First-principles data

Mn₈ScTi₃ (space group C2/m, no. 12) by r2SCAN → shear modulus 78 GPa, Young's modulus 162 GPa
H₃LiMg (space group C2/m, no. 12) by r2SCAN → shear modulus 18 GPa, Young's modulus 46 GPa
Mo₂O₆SnZn (space group R3, no. 146) by r²SCAN+U → shear modulus 65 GPa, Young's modulus 173 GPa
trigonal ferric phosphate by r²SCAN+U → shear modulus 18 GPa, Young's modulus 44 GPa